Calculated properties

Crystal, Space group, Method, Remark, ΔEf [eV/atom], expt.
Sc2Pd2Sn, R-3m, DFT-LDA, doubtful: it includes the strain energy of another functional's geometry, -0.88, -
tetragonal Rb₂Cs₂OBr₂, I4/mmm, HSE06 hybrid DFT, -, -1.54, -
V2FeS4, C2/m, r2SCAN meta-GGA, -, -0.96, -
monoclinic Al₂Ga₅In₃P₆As₄, C2, SG4, -, -0.27, -
orthorhombic Cd₃CaO₂S₂, Pmm2, HSE06 hybrid DFT, -, -1.27, -
Pb2SeTe, Pmn21, MS2, doubtful: it includes the strain energy of another functional's geometry, -0.43, -
triclinic Al₂AgCuS₂Te₂, P1, vdW-DF-cx, doubtful: it includes the strain energy of another functional's geometry, -0.53, -
CaPt2, P63/mmc, SevenNet-l3i5 (machine-learned potential), -, -0.90, -
orthorhombic V₄Hf₄Si₃Ge, Amm2, MACE-MPA-0 (machine-learned potential), -, -0.67, -
tetragonal Rh₂HfLa, P4/mmm, HSE06 hybrid DFT, doubtful: it includes the strain energy of another functional's geometry, -0.89, -
tetragonal GaAgCa₂Se₄, I-42m, PET-OMat-S (machine-learned potential), -, -1.08, -
chalcopyrite MgGeAs₂, -, HSE06 hybrid DFT, -, -0.36, -
Mg2NiTe3, P6322, MACE-MPA-0 (machine-learned potential), not the ground state, -0.46, -
AgAlSiTe4, I-4, DFT (PBEsol), -, -0.19, -
Sc3FeGa3Sn2, P-62m, DFT-LDA, doubtful: it includes the strain energy of another functional's geometry, -0.56, -
monoclinic W₂Te₃S, Cm, rVV10, -, -0.17, -
NpFe2Si2, I4/mmm, SevenNet-0 (machine-learned potential), -, -0.35, -
triclinic Se₅S₃, P1, HSE06+D3(BJ), doubtful: it includes the strain energy of another functional's geometry, 0.08, -
BaWO4, P21/m, TM, doubtful: it includes the strain energy of another functional's geometry, -2.60, "BaWO4 (I41/a): formation enthalpy -402 kcal/mol, or -2.91 eV/atom (298 K)"
monoclinic Ta₂Hf₂C₃, C2/m, PET-OMAD-S (machine-learned potential), -, -0.85, -
tetragonal Pd₂LaSbP, P4/nmm, HSE06 hybrid DFT, doubtful: it includes the strain energy of another functional's geometry, -1.14, -
trigonal PtRbO₆I, P312, DFT (PBEsol), -, -0.82, -
tetragonal Ir₂CaSiGe, P4/nmm, r2SCAN meta-GGA, -, -0.84, -
monoclinic Zr₂Sc₂Se₃S₃, Pm, DFT (PBEsol), -, -1.65, -
Fe3Pt, P63/mmc, DFT (PBEsol), -, -0.02, -
MnCo2Al3, P4/mmm, HSE06 hybrid DFT, doubtful: it includes the strain energy of another functional's geometry, -0.29, -
tetragonal ZnHg₂Cd₂Se₅, I-4m2, HSE06 hybrid DFT, -, -0.60, -
trigonal ReAcMgO₆, P312, SevenNet-0 (machine-learned potential), -, -2.43, -
Sr3HfFeRuO9, P3m1, r2SCAN meta-GGA, -, -2.66, -
Co4Cu, R-3m, r2SCAN meta-GGA, doubtful: it includes the strain energy of another functional's geometry, 0.04, -
orthorhombic NiLa₂S, Cmcm, r2SCAN meta-GGA, doubtful: it includes the strain energy of another functional's geometry, -1.31, -
monoclinic CdZn₃Ba₄O₄S₄, Cm, SevenNet-0+D3(BJ) (machine-learned potential), -, -1.82, -